Simulation summary

We ran DFT (PBEsol) on fluorite-type CoSi2 in Fm-3m and found that its DOS within ~0.2 eV of EF is 0.342 states/eV per atom and its mean Fermi speed is 7.488 10⁵ m/s.